Simulation summary

## Ca1 Ga1 Pt1 (space group Pnma, no. 62), r2SCAN-optimized geometry with lattice parameters b < a < c
r2SCAN + spin-orbit coupling results
ballistic conductance per area (across the (001) plane): 0.290 ×10¹⁵ S/m²
ballistic conductance per area (across the (100) plane): 0.395 ×10¹⁵ S/m²
ballistic conductance per area (across the (010) plane): 0.532 ×10¹⁵ S/m²
ballistic conductance per area (across the (110) plane): 0.522 ×10¹⁵ S/m²
ballistic conductance per area (across the (101) plane): 0.370 ×10¹⁵ S/m²
ballistic conductance per area (across the (011) plane): 0.478 ×10¹⁵ S/m²

## V₂GeC MAX phase, r²SCAN geometry
hybrid DFT (HSE06) results
ballistic conductance per area (across the (0001) plane): 0.548 ×10¹⁵ S/m²
ballistic conductance per area (across the (10-10) plane): 0.473 ×10¹⁵ S/m²
ballistic conductance per area (across the (11-20) plane): 0.468 ×10¹⁵ S/m²
ballistic conductance per area (across the (10-11) plane): 0.476 ×10¹⁵ S/m²

## Au1 In2 Na1 (space group Cmcm, no. 63), at the r2SCAN equilibrium geometry, lattice constants ordered a < c < b
r2SCAN + spin-orbit coupling results
ballistic conductance per area (across the (001) plane): 0.429 ×10¹⁵ S/m²
ballistic conductance per area (across the (100) plane): 0.443 ×10¹⁵ S/m²
ballistic conductance per area (across the (010) plane): 0.285 ×10¹⁵ S/m²
ballistic conductance per area (across the (110) plane): 0.417 ×10¹⁵ S/m²
ballistic conductance per area (across the (101) plane): 0.428 ×10¹⁵ S/m²
ballistic conductance per area (across the (011) plane): 0.383 ×10¹⁵ S/m²

## Rh5 Y1 (space group P6/mmm, no. 191)
TASK results
remark: not checked against measurements; the lattice has imaginary phonons at 295 K in one or more functionals
ballistic conductance per area (across the (0001) plane): 1.13 ×10¹⁵ S/m²
ballistic conductance per area (across the (10-10) plane): 0.853 ×10¹⁵ S/m²
ballistic conductance per area (across the (11-20) plane): 0.887 ×10¹⁵ S/m²
ballistic conductance per area (across the (10-11) plane): 1.10 ×10¹⁵ S/m²
ballistic conductance per area (mean over all planes): 1.02 ×10¹⁵ S/m²

## Ru2 Sc1 (space group P6₃/mmc, no. 194)
hybrid DFT (HSE06) results
remark: not checked against measurements; this method has a lower state, which isn't used
ballistic conductance per area (across the (0001) plane): 0.879 ×10¹⁵ S/m²
ballistic conductance per area (across the (10-10) plane): 0.516 ×10¹⁵ S/m²
ballistic conductance per area (across the (11-20) plane): 0.533 ×10¹⁵ S/m²
ballistic conductance per area (across the (10-11) plane): 0.647 ×10¹⁵ S/m²
ballistic conductance per area (mean over all planes): 0.681 ×10¹⁵ S/m²

## Na2PdH2 (space group I4/mmm), r2SCAN structure
DFT (r2SCAN) results
ballistic conductance per area (across the (001) plane): 0.0243 ×10¹⁵ S/m²
ballistic conductance per area (across the (100) plane): 0.109 ×10¹⁵ S/m²
ballistic conductance per area (across the (110) plane): 0.114 ×10¹⁵ S/m²
ballistic conductance per area (across the (101) plane): 0.105 ×10¹⁵ S/m²
ballistic conductance per area (across the (111) plane): 0.112 ×10¹⁵ S/m²

## anti-NiAs-type rhodium monoboride
r2SCAN + spin-orbit coupling results
remark: not checked against measurements
ballistic conductance per area (across the (0001) plane): 0.482 ×10¹⁵ S/m²
ballistic conductance per area (across the (10-10) plane): 0.348 ×10¹⁵ S/m²
ballistic conductance per area (across the (11-20) plane): 0.355 ×10¹⁵ S/m²
ballistic conductance per area (across the (10-11) plane): 0.417 ×10¹⁵ S/m²
ballistic conductance per area (mean over all planes): 0.408 ×10¹⁵ S/m²

## Ir1 Li1 (space group P6̄m2, no. 187)
RPBE results
remark: not checked against measurements
ballistic conductance per area (across the (0001) plane): 0.0712 ×10¹⁵ S/m²
ballistic conductance per area (across the (10-10) plane): 1.13 ×10¹⁵ S/m²
ballistic conductance per area (across the (11-20) plane): 1.19 ×10¹⁵ S/m²
ballistic conductance per area (across the (10-11) plane): 1.00 ×10¹⁵ S/m²
ballistic conductance per area (mean over all planes): 0.915 ×10¹⁵ S/m²

## Cu2 Li1 Si1 (space group Fm3̄m, no. 225)
RPBE results
remark: not checked against measurements
ballistic conductance per area (across the (001) plane): 0.801 ×10¹⁵ S/m²
ballistic conductance per area (across the (110) plane): 0.790 ×10¹⁵ S/m²
ballistic conductance per area (across the (111) plane): 0.810 ×10¹⁵ S/m²
ballistic conductance per area (mean over all planes): 0.800 ×10¹⁵ S/m²

## Ru1 Si1 Ta1 (space group Ima2, no. 46), r2SCAN cell and atomic positions, with b > a > c
hybrid DFT (HSE06) results
ballistic conductance per area (across the (001) plane): 0.163 ×10¹⁵ S/m²
ballistic conductance per area (across the (100) plane): 0.420 ×10¹⁵ S/m²
ballistic conductance per area (across the (010) plane): 0.149 ×10¹⁵ S/m²
ballistic conductance per area (across the (110) plane): 0.365 ×10¹⁵ S/m²
ballistic conductance per area (across the (101) plane): 0.305 ×10¹⁵ S/m²
ballistic conductance per area (across the (011) plane): 0.168 ×10¹⁵ S/m²

## YAg (space group Pm-3m), r2SCAN structure
DFT (r2SCAN) results
ballistic conductance per area (across the (001) plane): 0.542 ×10¹⁵ S/m²
ballistic conductance per area (across the (110) plane): 0.600 ×10¹⁵ S/m²
ballistic conductance per area (across the (111) plane): 0.616 ×10¹⁵ S/m²

## Mo2CoB2 (space group Immm), r2SCAN structure, axes a < b < c
r2SCAN + spin-orbit coupling results
ballistic conductance per area (across the (001) plane): 0.579 ×10¹⁵ S/m²
ballistic conductance per area (across the (100) plane): 0.711 ×10¹⁵ S/m²
ballistic conductance per area (across the (010) plane): 0.801 ×10¹⁵ S/m²
ballistic conductance per area (across the (110) plane): 0.735 ×10¹⁵ S/m²
ballistic conductance per area (across the (101) plane): 0.695 ×10¹⁵ S/m²
ballistic conductance per area (across the (011) plane): 0.748 ×10¹⁵ S/m²

## hexagonal Mg₂Ni, r²SCAN geometry
hybrid DFT (HSE06) results
ballistic conductance per area (across the (0001) plane): 0.622 ×10¹⁵ S/m²
ballistic conductance per area (across the (10-10) plane): 0.498 ×10¹⁵ S/m²
ballistic conductance per area (across the (11-20) plane): 0.498 ×10¹⁵ S/m²
ballistic conductance per area (across the (10-11) plane): 0.513 ×10¹⁵ S/m²

## ordered Mg₀.₅Cd₀.₅Ag (space group Fm3̄m, no. 225), r²SCAN geometry
r2SCAN + spin-orbit coupling results
ballistic conductance per area (across the (001) plane): 0.796 ×10¹⁵ S/m²
ballistic conductance per area (across the (110) plane): 0.781 ×10¹⁵ S/m²
ballistic conductance per area (across the (111) plane): 0.821 ×10¹⁵ S/m²

## In1 Pt1 Sc1 (space group P6̄2m, no. 189), r²SCAN geometry
DFT (PBEsol) results
ballistic conductance per area (across the (0001) plane): 0.625 ×10¹⁵ S/m²
ballistic conductance per area (across the (10-10) plane): 0.369 ×10¹⁵ S/m²
ballistic conductance per area (across the (11-20) plane): 0.367 ×10¹⁵ S/m²
ballistic conductance per area (across the (10-11) plane): 0.619 ×10¹⁵ S/m²

## TaNi3 (space group Pmmn), r2SCAN structure, axes a < c < b
hybrid DFT (HSE06) results
ballistic conductance per area (across the (001) plane): 0.324 ×10¹⁵ S/m²
ballistic conductance per area (across the (100) plane): 0.611 ×10¹⁵ S/m²
ballistic conductance per area (across the (010) plane): 0.691 ×10¹⁵ S/m²
ballistic conductance per area (across the (110) plane): 0.592 ×10¹⁵ S/m²
ballistic conductance per area (across the (101) plane): 0.516 ×10¹⁵ S/m²
ballistic conductance per area (across the (011) plane): 0.536 ×10¹⁵ S/m²